Calculations on Sr$_3$Nb$_2$MoO$_9$ (P$\bar{3}$m1) with r2SCAN+U yield an elastic constant (C11) of 283 GPa, an elastic constant (C12) of 112 GPa, an elastic constant (C13) of 134 GPa, an elastic constant (C33) of 267 GPa, an elastic constant (C44) of 111 GPa and an elastic constant (C14) of -31.4 GPa. Calculations on La2Rh3Ga5 (Ibam) with r2SCAN yield a reflectance (450 nm) of 45 %, a reflectance (550 nm) of 46 %, a reflectance (633 nm) of 52 % and a reflectance (650 nm) of 52 %.